{"compound": "Ru(0001) (bare) versus SiOCH, represented by methylated amorphous SiO2 with 2.8 Si–CH3 and 1.4 OH per nm²", "system": "initial uptake of (2,4-dimethylpentadienyl)(ethylcyclopentadienyl)ruthenium after the inhibitor bis(dimethylamino)dimethylsilane (100 Pa; a layer with a one-molecule gap in each cell wherever it stays, which leaves SiOCH with none), precursor pressure at the surface 10 Pa", "method": "transition-state theory on r2SCAN+rVV10 (no better than guessing on published processes)", "remark": "this method missed its lab check on sticking probabilities; first steps on ideal surfaces, not a film's selectivity; one patch of a glass that a learned potential made; the limits are for a further step that takes 1 s or no time; the slab may have a lower form; this approach missed its lab check on selectivity; uptake on Ru(0001) may be too high; uptake on SiOCH may be too low", "lower bound on log10(r_uptake on Ru(0001) / r_uptake on SiOCH) at 150 °C": 11.2, "upper limit of the common logarithm of the uptake rate on Ru(0001) divided by that on SiOCH, 150 °C": 12.7}